Calculated properties

Task: estimate the r²SCAN on HSE06 geometries result for an oxygen–silicon defect pair (O_N–Si_Al) in wurtzite AlN (P6₃mc) (charge -1, spin 1/2, about Cs symmetry, nucleus: N with 3 Al at 1.88 to 1.91 Å and 1 Si at 1.96 Å, 1.96 Å from the atom with the most spin, mean of 2 alike).
Answer: quadrupole coupling eQVzz/h of ¹⁴N 1.07 MHz and net spin on the atom (in its Voronoi cell) 0.055 electrons

Task: estimate the DD-PBE0 on HSE06 geometries result for an iron–nitrogen defect pair (Fe_Ga–Nᵢ) in wurtzite GaN (charge +1, spin 5/2, about C1 symmetry, nucleus: N with 1 N at 1.25 Å, 1 Fe at 1.90 Å and 1 Ga at 1.91 Å, part of the defect, 1.9 Å from the atom with the most spin) (remark: a state with opposed spins is lower; not HSE06's ground state; the sign means little, as η is near 1).
Answer: quadrupole coupling eQVzz/h of ¹⁴N 1.28 MHz